{"compound": "palladium diselenide", "space_group": "Pa-3", "system": "Cu substitutional on Pd, 1/8 substitution", "method": "PBE", "mean density of states in a window of roughly ±0.4 eV centred on EF [states/eV per atom]": 0.560}
{"compound": "HfZrTiN3", "space_group": "P3m1", "system": "neutral Ti vacancy, 24-atom cell", "method": "PBE", "mean density of states in a window of roughly ±0.4 eV centred on EF [states/eV per atom]": 0.292}
{"compound": "NiSb2", "space_group": "Pnnm", "system": "neutral Ni vacancy, 24-atom cell", "method": "r2SCAN", "mean density of states in a window of roughly ±0.4 eV centred on EF [states/eV per atom]": 0.425}
{"compound": "Au5Ga", "space_group": "R32", "method": "PBE", "mean density of states in a window of roughly ±0.4 eV centred on EF [states/eV per atom]": 0.350}
{"compound": "Hf3N5Zr2", "space_group": "R-3m", "system": "neutral antisite Hf on the Zr sublattice, 30-atom supercell", "method": "AM05", "mean density of states in a window of roughly ±0.4 eV centred on EF [states/eV per atom]": 0.294}
{"compound": "Al2CoNi", "space_group": "P4/mmm", "system": "Fe substitutional on Ni, 1/8 substitution", "method": "PBE", "mean density of states in a window of roughly ±0.4 eV centred on EF [states/eV per atom]": 0.515, "spin polarization ratio near the Fermi energy [%]": 5.90, "cell spin magnetic moment [Bohr magnetons]": 4.716, "maximum atom-resolved spin moment [Bohr magnetons]": 0.557}
{"compound": "AgAl6Cu", "space_group": "Pmmm", "system": "Pd substitutional on Cu, 1/4 substitution", "method": "PBE", "remark": "doubtful", "mean density of states in a window of roughly ±0.4 eV centred on EF [states/eV per atom]": 0.314}
{"compound": "platinum", "system": "substitutional Ag impurity, 1/27 substitution", "method": "AM05", "mean density of states in a window of roughly ±0.4 eV centred on EF [states/eV per atom]": 1.492}
{"compound": "Pt4SSe7", "space_group": "Pm", "method": "vdW-DF-cx", "mean density of states in a window of roughly ±0.4 eV centred on EF [states/eV per atom]": 0.249}
{"compound": "N4NbZr3", "space_group": "Pm-3m", "method": "PBEsol", "mean density of states in a window of roughly ±0.4 eV centred on EF [states/eV per atom]": 0.406}
{"compound": "Sn3SiGe4", "space_group": "P-43m", "method": "r2SCAN", "mean density of states in a window of roughly ±0.4 eV centred on EF [states/eV per atom]": 0.040}
{"compound": "B2 MgTl", "system": "neutral Mg vacancy, 32-atom supercell", "method": "PBEsol", "mean density of states in a window of roughly ±0.4 eV centred on EF [states/eV per atom]": 0.396}
{"compound": "MoReS8W2", "space_group": "Pmm2", "method": "PBE", "mean density of states in a window of roughly ±0.4 eV centred on EF [states/eV per atom]": 0.231}
{"compound": "Hf2ZrTiN4", "space_group": "Pmmm", "system": "Cl substituting for N (next to 4 Hf and 2 Ti), 1 in 16", "method": "PW91", "mean density of states in a window of roughly ±0.4 eV centred on EF [states/eV per atom]": 0.344}
{"compound": "CoSi2TiZr", "space_group": "I-4m2", "method": "PBE", "mean density of states in a window of roughly ±0.4 eV centred on EF [states/eV per atom]": 0.827, "spin polarization ratio near the Fermi energy [%]": 23.47, "maximum atom-resolved spin moment [Bohr magnetons]": 0.680}
{"compound": "Si7C4Ge3", "space_group": "Imm2", "method": "rSCAN", "mean density of states in a window of roughly ±0.4 eV centred on EF [states/eV per atom]": 0.102}
{"compound": "zirconium nitride", "space_group": "P6_3/mmc", "system": "C substitutional on N, x_C = 12.5%", "method": "PBEsol", "mean density of states in a window of roughly ±0.4 eV centred on EF [states/eV per atom]": 0.261}
{"compound": "CoNi2S4", "space_group": "Fddd", "system": "Fe substitutional on Co, 1/4 substitution", "method": "PBEsol", "remark": "doubtful", "mean density of states in a window of roughly ±0.4 eV centred on EF [states/eV per atom]": 0.509}
{"compound": "As2CoNi", "space_group": "Pnnm", "system": "(001) surface, 3.6 Å thick film", "method": "PBE", "mean density of states in a window of roughly ±0.4 eV centred on EF [states/eV per atom]": 0.617}
{"compound": "Mo3N4W", "space_group": "Fmm2", "system": "O substitutional on N (next to 5 Mo and 1 W), 1/12 substitution", "method": "r2SCAN", "mean density of states in a window of roughly ±0.4 eV centred on EF [states/eV per atom]": 0.516}
{"compound": "MoSi4Ti2W", "space_group": "Pmm2", "method": "r2SCAN", "mean density of states in a window of roughly ±0.4 eV centred on EF [states/eV per atom]": 0.400}
{"compound": "AsCrP", "space_group": "C2/m", "system": "neutral antisite P on the As sublattice, 36-atom supercell", "method": "rVV10", "mean density of states in a window of roughly ±0.4 eV centred on EF [states/eV per atom]": 0.370}
{"compound": "Al2BaLaSi2", "space_group": "P6/mmm", "system": "neutral Al vacancy, 36-atom supercell", "method": "PBEsol", "mean density of states in a window of roughly ±0.4 eV centred on EF [states/eV per atom]": 0.624}
{"compound": "GeSi3Ti4", "space_group": "Fmmm", "system": "Al substitutional on Ge, 1/4 substitution", "method": "PBEsol", "mean density of states in a window of roughly ±0.4 eV centred on EF [states/eV per atom]": 0.604}
{"compound": "TaSiC2", "space_group": "P3m1", "method": "PBE", "remark": "doubtful: the average over energy may be far from the value at the Fermi level itself, and can even change the other way", "mean density of states in a window of roughly ±0.4 eV centred on EF [states/eV per atom]": 0.240}
{"compound": "MoTe4W", "space_group": "Pm", "method": "LDA", "mean density of states in a window of roughly ±0.4 eV centred on EF [states/eV per atom]": 0.334}
{"compound": "C15 CaPt2", "system": "Au substitutional on Pt, x_Au = 6.25%", "method": "PBEsol", "mean density of states in a window of roughly ±0.4 eV centred on EF [states/eV per atom]": 0.579}
{"compound": "NbO4W", "space_group": "P-6m2", "system": "neutral native Nb interstitial, 24-atom supercell", "method": "optB88-vdW", "mean density of states in a window of roughly ±0.4 eV centred on EF [states/eV per atom]": 0.234}
{"compound": "Si3C", "space_group": "P-4m2", "system": "neutral C vacancy, 32-atom cell", "method": "r2SCAN", "mean density of states in a window of roughly ±0.4 eV centred on EF [states/eV per atom]": 0.204}
{"compound": "MnO4V", "space_group": "Cmmm", "method": "LDA", "mean density of states in a window of roughly ±0.4 eV centred on EF [states/eV per atom]": 0.503, "spin polarization ratio near the Fermi energy [%]": -30.06, "maximum atom-resolved spin moment [Bohr magnetons]": 2.314}
{"compound": "Ir5Sn7", "space_group": "I4mm", "method": "PBE", "remark": "doubtful", "mean density of states in a window of roughly ±0.4 eV centred on EF [states/eV per atom]": 0.370}
{"compound": "AuLiZn2", "space_group": "Fm-3m", "system": "neutral antisite Au on the Zn sublattice, 32-atom supercell", "method": "PBEsol", "mean density of states in a window of roughly ±0.4 eV centred on EF [states/eV per atom]": 0.251}